Calculated properties

Nb on Sn's site in α-SnO in P4/nmm was studied in DD-RSH-CAM + a hydrogenic model with r2SCAN's band mass (remark: an unsure finite-size correction; less sure for a partly filled d or f shell; the host's gap may be too wide; this method missed its lab check), where its (+1/0) thermodynamic transition level above the valence band edge equals 0.55 eV.
Within r2SCAN meta-GGA, the Sc-Sc pair (Sc_{Si}–Sc_{Si}) in 4H-silicon carbide in P63mc (on the quasi-cubic site of Si and the quasi-cubic site of Si, net spin 0 μB at charge 0 and 1 μB at charge -1, in a metastable form at charge -1) (remark: the spin is unsure; may be a broken-symmetry spin state; this method missed its lab check) is found to have a (0/−1) thermodynamic transition level above the valence band edge of 0.23 eV and a (0/−1) thermodynamic transition level below the conduction band edge of 2.38 eV.